Calculations on an O atom (bonded to 1 In, 1 Ga and 1 Zn; 2.38 Å from the defect) at an O vacancy holding one H (charge +1; as H on metal; the missing O was bonded to 3 In and 1 Ga; nearest metals Ga at 1.9 Å, In at 2.3 Å, In at 2.4 Å, In at 2.5 Å and In at 3.0 Å) in low-density amorphous structure of InGaZnO4 at 5.53 grams per cubic centimetre with LAK on r2SCAN geometries (remark: such values missed their lab check; a learned potential made the glass) yield a quadrupole coupling C_Q of ¹⁷O of 4.23 MHz.